* SiH3SiH2 adsorbed on Ir(111) precovered with 1.9 hfac per nm², 1.61 nm² cell, hfac: hexafluoroacetylacetonate: rev-vdW-DF2 (remark: an adsorbed state may be short-lived; only a state on top of the layer, and a chemisorbed one may have been missed) adsorbate Si–H bond length 1.49 Å, d(Si–Si) in the adsorbate 2.32 Å
* SiH4 adsorbed on Si-terminated NiSi2(111) precovered with 5.2 CH2CHCH2 per nm², 1.15 nm² cell: rev-vdW-DF2 (remark: the surface itself rearranges; the layer has a lower arrangement that the search missed; the search may have missed a lower arrangement of the layer) adsorbate Si–H bond length 1.49 Å
* SiH3Cl adsorbed on the CO-precovered (8.6 nm⁻²), Ni/Si-terminated NiSi(111) surface, 1.16 nm² cell: rev-vdW-DF2 (remark: the surface itself rearranges) adsorbate Si–H bond length 1.48 Å, adsorbate Si–Cl bond length 2.09 Å